| formula | system | functional | remark | result |
|---|---|---|---|---|
| initially bare Si(100), with buckled dimers (p(2×2)), after adding 10.2 Cl per nm² | one impact of a neutral 15 eV Ar atom, incident along the normal, aimed at a point 0.1 Å from the highest Si atom, on a line that passes 1.85 Å from Cl 1.0 Å above the top and 0.10 Å from Si at the top, slab at 0 K | r2SCAN molecular dynamics | one trajectory, not a mean | kinetic energy of the atoms remaining in or on the target in the last MD frame (533 fs) 2.67 eV; ΔE_pot(t_end = 533 fs) 6.40 eV; total energy absorbed by the damping that represents the bulk at the final time of 533 fs 3.13 eV |
| Al(100) without adsorbates | one impact of a neutral 25 eV Ar atom, θ = 0°, trajectory passing 1.06 Å from one outermost Al and 1.96 Å from a second outermost Al, substrate at 0 K | r2SCAN molecular dynamics | one trajectory, not a mean | kinetic energy of the atoms remaining in or on the target in the last MD frame (346 fs) 3.72 eV; ΔE_pot(t_end = 346 fs) 5.23 eV; total energy absorbed by the damping that represents the bulk at the final time of 346 fs 14.62 eV |
| single WS2 sheet | one impact of a neutral 5 eV Cl atom, incidence along the surface normal, lateral distance 0.49 Å to an S at the top and 1.42 Å to a W 1.6 Å below the top, slab temperature 0 K | r2SCAN molecular dynamics | one trajectory, not a mean | kinetic energy of the atoms remaining in or on the target in the last MD frame (420 fs) 2.18 eV; ΔE_pot(t_end = 420 fs) 1.26 eV; total energy absorbed by the damping that represents the bulk at the final time of 420 fs 0.29 eV |
| fluorinated monoclinic HfO2(-111) at a coverage of 18.3 F nm⁻² | one impact of a neutral 50 eV Ar atom, incident at 75° from the normal, on a line that passes 0.66 Å from F 1.8 Å above the top and 1.29 Å from F 1.0 Å above the top, slab at 0 K | r2SCAN molecular dynamics | one trajectory, not a mean | kinetic energy of the atoms remaining in or on the target in the last MD frame (406 fs) 5.77 eV; ΔE_pot(t_end = 406 fs) 6.67 eV; total energy absorbed by the damping that represents the bulk at the final time of 406 fs 8.59 eV |
| amorphous SiO2 with 4.1 Si-CH3 per nm² | one impact of a neutral 25 eV Ar atom, incident along the normal, on a line that passes 0.98 Å from H 1.2 Å above the top and 1.54 Å from H 1.4 Å above the top, slab at 0 K | r2SCAN molecular dynamics | the total energy wasn't well conserved; one trajectory, not a mean; a learned potential made the glass | kinetic energy of the atoms remaining in or on the target in the last MD frame (575 fs) 5.34 eV; ΔE_pot(t_end = 575 fs) 4.74 eV; total energy absorbed by the damping that represents the bulk at the final time of 575 fs 15.84 eV |
| bare Si0.5Ge0.5(100), with buckled dimers (p(2×2)) | one impact of a neutral 50 eV Ar atom, incident along the normal, on a line that passes 0.80 Å from Ge at the top and 1.81 Å from Ge 1.5 Å below the top, slab at 0 K | r2SCAN molecular dynamics | one trajectory, not a mean | kinetic energy of the atoms remaining in or on the target in the last MD frame (692 fs) 8.46 eV; ΔE_pot(t_end = 692 fs) 20.15 eV; total energy absorbed by the damping that represents the bulk at the final time of 692 fs 18.40 eV |
| restructured amorphous Si3N4 with fluorine and NH | one impact of a neutral 25 eV Ne atom, impinging normally, impact parameters 1.77 Å (H, 0.7 Å above the top) and 1.30 Å (N, at the top), slab 0 K | r2SCAN molecular dynamics | one trajectory, not a mean; a learned potential made the glass | kinetic energy of the atoms remaining in or on the target in the last MD frame (201 fs) 8.54 eV; ΔE_pot(t_end = 201 fs) 6.73 eV; total energy absorbed by the damping that represents the bulk at the final time of 201 fs 4.19 eV |